DFT results

formula	symmetry	case	functional	remark	result
LaNi3Cu2	P6/mmm	-2.4% biaxial strain in the (0001) plane	HISS	-	density of states within about 0.2 eV of the Fermi level 0.275 states/eV per atom; energy relative to the unstrained cell 14.36 meV/atom; mean in-plane stress, positive in tension -6.968 GPa
Mg8SeSTe6	Pm	-2% uniaxial strain along [010]	DFT-r2SCAN	-	energy relative to the unstrained cell 1.647 meV/atom; uniaxial stress, positive in tension -0.852 GPa
Ru3WO8	Immm	-	PET-OMAD-S (machine-learned potential)	-	elastic Debye temperature 519.1 K
BaMgAg	P4/nmm	-	optB86b-vdW	-	calculated band gap 0.00 eV
Ag3Al2GaSe6	C2	-	vdW-DF3-opt1	-	formation energy -0.49 eV per atom
MgSe	R3m	-	PET-OMAD-S (machine-learned potential)	-	shear modulus (Hill average) 10.51 GPa; Young's modulus (Hill average) 29.31 GPa; energy relative to the zinc blende structure -3.52 meV/atom; Poisson's ratio (Hill average) 0.394; longitudinal speed of sound in a polycrystal 4.277 km/s; transverse speed of sound in a polycrystal 1.791 km/s
P2Se	P21/m	(001) biaxial strain, ε = +0.75%	revM11	-	calculated band gap 4.31 eV
BaIrPdO6	P312	-	BLYP	doubtful: it includes the strain energy of another functional's geometry	formation energy -1.22 eV per atom
SrPtGe2Si	I4mm	-	N12	-	volume 19.1 Å³ per atom
SrZn2InSi	C2	-	DFT-r2SCAN	-	density of states within about 0.4 eV of the Fermi level 0.218 states/eV per atom; highest zone-centre vibration of the computed cell 316.9 cm⁻¹
TlCdFI2	P21/m	with the lattice vectors of TlCdFBr2	rVV10	-	mean distance to the nearest neighbour 2.566 Å; mean distance from the I site to its first shell of neighbours 3.005 Å
CaLaZn4	F-43m	-	DFT-r2SCAN	-	electron-phonon coupling constant λ 0.492; electrons' mean free path at 300 K 5.173 nm